## triclinic CoTa₂O₇ (P-1)
r2SCAN+U+rVV10 results
density: 8.07 g/cm³